Within ωB97M(2)//PBE0-D3(BJ), the gas-phase reaction GeH3Cl → GeH3 + Cl is found to have a bond dissociation enthalpy, ΔH_298 of 402.3 kJ/mol.